| formula | system | functional | remark | result |
|---|---|---|---|---|
| amorphous In-Ga-Zn oxide (In:Ga:Zn = 2:2:1) | O atom (of a hydroxyl; neighbours In at 2.12 Å (which has 6 O), In at 2.25 Å (4 O), In at 2.43 Å (6 O); H at 0.969 Å; 0.97 Å from the defect) at interstitial H (charge -1; as a hydroxyl; nearest metals Ga at 2.7 Å, In at 2.7 Å, In at 2.8 Å, In at 2.9 Å and In at 3.1 Å) | DFT (r2SCAN) | such values missed their lab check; a learned potential made the glass; metals trap two of the electrons, and in HSE06 such forms are almost never as stable as charge +1 | quadrupole coupling C_Q of ¹⁷O -6.16 MHz; field-gradient asymmetry η 0.32 |
| a-In–Ga–Zn–O with cation ratio In:Ga:Zn = 4:2:3 | O atom (bonded to 3 In; 2.66 Å from the defect) at interstitial H (charge +1; as a hydroxyl; nearest metals Zn at 2.4 Å, In at 2.5 Å, Zn at 2.5 Å, In at 2.6 Å and In at 2.6 Å) | LAK on r²SCAN geometries | such values missed their lab check; a learned potential made the glass | quadrupole coupling C_Q of ¹⁷O 5.65 MHz |